With DFT (r2SCAN), we obtain for VMoSi4 in C2/m a mass density of 5.523 g/cc, an average nearest-neighbour interatomic distance of 2.561 angstrom, an a of 8.407 angstrom, a lattice parameter b of 3.168 angstrom, a c-axis lattice parameter of 6.315 angstrom and a ∠(a, c) of the conventional cell of 112.0 °. Calculations on tetragonal ZnSe in P4/nmm with PBE+D3(BJ) yield a mass density of 5.604 g/cc, an average nearest-neighbour interatomic distance of 2.514 angstrom, an a of 4.064 angstrom, a c-axis lattice parameter of 5.180 angstrom and a shortest interatomic distance involving Zn of 2.514 angstrom. As measured, ZnSe (F-43m) has a density of 5.26 g/cm³ (300 K). Calculations on monoclinic AlSc₆InN₈ in C2/m with DFT (PBEsol) yield a mass density of 4.914 g/cc, an average nearest-neighbour interatomic distance of 2.169 angstrom, an a of 9.951 angstrom, a lattice parameter b of 4.464 angstrom, a c-axis lattice parameter of 8.905 angstrom and a ∠(a, c) of the conventional cell of 116.6 °. With DFT (r2SCAN), we obtain for NaHTeO4 in P21/c a mass density of 3.816 g/cc, an average nearest-neighbour interatomic distance of 1.624 angstrom, an a of 5.512 angstrom, a lattice parameter b of 8.085 angstrom, a c-axis lattice parameter of 8.870 angstrom and a ∠(a, c) of the conventional cell of 108.3 °. Calculations on Fe3Co4Mn5 in Pmmm with DFT (PBE) (remark: doubtful) yield a mass density of 8.621 g/cc, an average nearest-neighbour interatomic distance of 2.478 angstrom, an a of 3.525 angstrom, a lattice parameter b of 3.526 angstrom, a c-axis lattice parameter of 10.50 angstrom and an average distance from the Mn site to its 12 nearest neighbors of 2.488 angstrom. With DFT (PBEsol), we obtain for rhombohedral GeSc₂Se₂Te₂ in R-3m a mass density of 4.943 g/cc, an average nearest-neighbour interatomic distance of 2.658 angstrom, an a of 3.786 angstrom, a c-axis lattice parameter of 46.75 angstrom and an average distance from the Sc site to its 6 nearest neighbors of 3.172 angstrom. Calculations on WP in P-6m2 with DFT (PBEsol) yield a mass density of 12.52 g/cc, an average nearest-neighbour interatomic distance of 2.446 angstrom, an a of 3.210 angstrom, a c-axis lattice parameter of 3.193 angstrom and an average distance from the P site to its 6 nearest neighbors of 2.446 angstrom. As measured, WP (Pnma) has a density of 12.365 g/cm³ (X-ray). Calculations on rhombohedral MgZnSi₂O₆ in R3 with DFT-LDA yield a mass density of 4.613 g/cc, an average nearest-neighbour interatomic distance of 1.805 angstrom, an a of 4.719 angstrom, a c-axis lattice parameter of 13.54 angstrom and an average distance from the Si site to its 6 nearest neighbors of 1.790 angstrom. With DFT (PBEsol), we obtain for tetragonal GeZrTi₂O₈ in I-4m2 a mass density of 4.629 g/cc, an average nearest-neighbour interatomic distance of 1.832 angstrom, an a of 6.512 angstrom, a c-axis lattice parameter of 6.556 angstrom and an average distance from the Ge site to its 8 nearest neighbors of 2.181 angstrom. Calculations on tetragonal Pb₅S₄Te in I-4m2 with DFT (PBEsol) yield a mass density of 5.807 g/cc, an average nearest-neighbour interatomic distance of 2.859 angstrom, an a of 4.758 angstrom, a c-axis lattice parameter of 32.63 angstrom and an average distance from the Pb site to its 4 nearest neighbors of 2.889 angstrom. With DFT (PBEsol), we obtain for rhombohedral TiPtSi₄ in R-3m a mass density of 6.248 g/cc, an average nearest-neighbour interatomic distance of 2.483 angstrom, an a of 3.725 angstrom, a c-axis lattice parameter of 23.58 angstrom and an average distance from the Pt site to its 8 nearest neighbors of 2.506 angstrom. With DFT (PBEsol), we obtain for orthorhombic CdMgF₄ in Cmmm a mass density of 4.492 g/cc, an average nearest-neighbour interatomic distance of 2.035 angstrom, an a of 6.963 angstrom, a lattice parameter b of 6.969 angstrom, a c-axis lattice parameter of 3.241 angstrom and an average distance from the Mg site to its 6 nearest neighbors of 2.020 angstrom. With DFT (PBEsol), we obtain for Sr2HfSnO6 in P4/mmm (started as P4mm) a mass density of 6.950 g/cc, an average nearest-neighbour interatomic distance of 2.202 angstrom, an a of 4.090 angstrom, a c-axis lattice parameter of 8.121 angstrom and a shortest interatomic distance involving Sn of 2.022 angstrom. With DFT (PBE), we obtain for tetragonal Cu₆SbSn in P4/mmm a mass density of 8.699 g/cc, an average nearest-neighbour interatomic distance of 2.748 angstrom, an a of 3.891 angstrom, a c-axis lattice parameter of 7.841 angstrom and an average distance from the Sb site to its 12 nearest neighbors of 2.768 angstrom. Calculations on In2GaAs3 in Imm2 with DFT (PBEsol) yield a mass density of 5.528 g/cc, an average nearest-neighbour interatomic distance of 2.514 angstrom, an a of 4.195 angstrom, a lattice parameter b of 12.60 angstrom, a c-axis lattice parameter of 5.956 angstrom and an average distance from the As site to its 4 nearest neighbors of 2.576 angstrom. Calculations on monoclinic In₃AlN₃As in Pm with DFT (PBE) yield a mass density of 5.819 g/cc, an average nearest-neighbour interatomic distance of 2.115 angstrom, an a of 5.936 angstrom, a lattice parameter b of 3.701 angstrom, a c-axis lattice parameter of 6.346 angstrom and a ∠(a, c) of the conventional cell of 91.65 °.